[PBEsol on r2SCAN+rVV10 geometries] a free-standing (001) film of 4 cation layers cut from polar orthorhombic (Pca21) Hf0.5Zr0.5O2, polar axis c, Hf and Zr in alternate planes, 1×2 cell, with 1 × (O²⁻ added on the positive face and O²⁻ taken off on the negative face) per 53 Å² cell (remark: not checked against measurements; it may have no barrier to the lower form; rough, as the bare film leaves this phase; only metastable): reaction energy ΔEr for placing charges on the bare slab's two surfaces (per pair, exothermic if negative) = 2.383 eV
[r2SCAN+rVV10] polar o-phase (Pca21) HfO2 (101) film with 8 layers of metal ions and vacuum on both sides, c as the polar axis, 3 surface oxygen exchanged one-for-one for NH on each side per 36 Å² cell (remark: not checked against measurements; includes the effect of the field from its faces' net charge; the bare film is only metastable; it may have no barrier to the lower form; only metastable): reaction energy ΔE per replacement of O with NH on the pristine film, consuming NH3 and releasing H2O (negative if favourable) = 0.926 eV
[r2SCAN+rVV10] isolated slab with 6 metal-atom layers built from bulk antipolar Pbca ZrO2 in the (100) orientation, top and bottom surfaces each with 1 NH3 added per 27 Å², Miller indices of the 10.1 × 5.3 × 5.1 Å cell (remark: not checked against measurements; the bare film is only metastable): adsorption energy per NH3 relative to the bare film (negative if favorable) = -1.588 eV